Computed values

- underdense amorphous InGaZnO4 of density 4.75 g/cm³, O atom (neighbours Zn at 1.89 Å (which has 3 O), Ga at 1.92 Å (4 O), Ga at 2.13 Å (5 O), In at 2.22 Å (5 O); 1.81 Å from the defect) at an O vacancy (charge +2; the missing O was bonded to 1 In, 1 Ga and 2 Zn; nearest metals Zn at 2.0 Å, Ga at 2.1 Å, Zn at 2.1 Å, In at 2.9 Å and Zn at 3.1 Å): DFT (r2SCAN) (remark: such values missed their lab check; a learned potential made the glass) ¹⁷O quadrupole coupling C_Q (eQV_zz/h) -1.93 MHz, EFG asymmetry parameter η 0.82